{"formula": "Y4Pd12Zn", "sg": "Im-3m", "xc": "r2SCAN meta-GGA", "formation energy [eV/atom]": -0.87}